Simulation summary

## (10-10) facet of β-Si3N4, bare before replacement of 2 N by 3 O at 0.8 nm⁻², recoil ejection of Si from the surface, single MD trajectory, 22.26 eV outward normal recoil of Si (3 Si-N, 1 Si-O surface bonds, depth 2.20 Å below the top atom), cell area 1.32 nm², 0 K
r2SCAN molecular dynamics results
magnetic moment within the Si's atomic spheres (at 39.12 fs): 0.21 μB
magnetic moment within the Si's atomic spheres (at 49.34 fs): 0.32 μB
magnetic moment within the Si's atomic spheres (at 59.2 fs): 0.39 μB
magnetic moment within the Si's atomic spheres (at 74.84 fs): 0.49 μB
magnetic moment within the Si's atomic spheres (at 89.36 fs): 0.51 μB
magnetic moment within the Si's atomic spheres (at 107.17 fs): 0.53 μB